compound & space group & system & theory & volume [Å³/atom] \\
\hline
cubic HRb3Te & Pm-3m & - & DFT (r2SCAN) & 35 \\
Tl2H2I3Br & Fmm2 & +0.5% biaxial strain in the (001) plane & DFT (LDA) & 29 \\
monoclinic ordered CdS0.6Te0.4 & C2 & - & DFT (r2SCAN) & 29 \\
orthorhombic AlCo5 & Cmmm & - & EAM (force field) & 12 \\
orthorhombic MoTaW2 & Immm & - & DFT (PBEsol) & 16 \\
TiRu6P4 & P-6m2 & - & LAK & 14 \\
cubic HfK2O6Ru & Fm-3m & - & DFT (r2SCAN) & 13 \\
monoclinic ordered MgBiS2Br0.5Cl0.5 & Cm & - & vdW-DF3-opt1 & 23 \\
monoclinic NbS3Te3Zr2 & Cm & - & r2SCAN+D3(BJ) & 26 \\
orthorhombic CNb2 & Pnnm & - & DFT (PBEsol) & 14 \\
Hf3TiO8 & I-42m & - & DFT (PBEsol) & 11 \\
tetragonal Hg2S4Si & I-4 & - & DFT (r2SCAN) & 23 \\
cubic Nb2RuTi & F-43m & under 9 GPa & N12 & 15 \\
monoclinic C5HfSi4 & Cm & - & DFT (PBEsol) & 11 \\
monoclinic ordered CsGeBr0.5Cl2.5 & Cm & - & DFT (LDA) & 28 \\
tetragonal Ag2CuSiTe4 & I-42m & uniaxial strain ε = +3% along [001] & DFT (r2SCAN) & 29 \\